* ErZnSn (space group P63/mmc): r²SCAN formation energy -0.6 eV per atom
* Ti2CrCN2 (space group Fmm2): PBEsol+DMFT theoretical band gap 0.0 eV
* C2H6Cd (space group P21/c): HSE06+D3(BJ) theoretical smallest direct gap 5.027 eV
* Ta3W2Al6 (space group Cmmm): r²SCAN formation energy -0.1 eV per atom
* Cd5SnS5Se (space group Pm): PET-OMat-S (machine-learned potential) (remark: without LO-TO splitting) highest zone-center phonon frequency 239 cm⁻¹
* MgPt4Zn3 (space group I4/mmm), -2.4% biaxial strain in the (100) plane: PBEsol volume 14 Å³ per atom
* NiFe (space group R-3m): SevenNet-l3i5 (machine-learned potential) formation energy 0.0 eV per atom
* PtCu15 (space group P-6m2): HSE06 (remark: doubtful: it includes the strain energy of another functional's geometry) formation energy 0.0 eV per atom